## CaCu2Si2 (I4/mmm), at 16 GPa
PBEsol+SOC results
calculated band gap: 0.00 eV